[PBE] Bi5Pb3SbTe12, 2D sheet: ionization potential (IP) = 5.36 eV
[MACE-MPA-0+D3(BJ) (machine-learned potential)] Cd2HfGeO6 in R3: bulk modulus = 171 GPa
[PBEsol] As3In5PSb in R3m, (11-20) slab, 4.3 Å thin film: ionization potential (IP) = 5.10 eV
[PBEsol] NiPtSi2 in Pmc2_1, (0 1 0) slab, 17.6 Å thin film (remark: doubtful: it includes the strain energy of another functional's geometry): surface energy per unit area = 2.45 J/m^2